Compound & Case & Method & Remark & Result \\
\hline
single K impurity atom in glassy SiOₓ with x = 1.5 & Fermi level at mid-gap & HSE06 on r2SCAN geometries & not checked against measurements; the glass is a bond-switching model & energetically favored charge state 1 e \\
α-AlF3(01-12) with one added AlF3 unit & reaction Al* + 3 F* + HCl(g) → AlF2Cl(g) + HF(g) at the added Al atom (originally bonded to 5 F), 1.92 nm² cell & RPBE//r2SCAN+rVV10 & r2SCAN+rVV10 missed its lab check on which materials etch & ΔE$_{rxn}$ per atom removed (overall reaction) 2.01 eV \\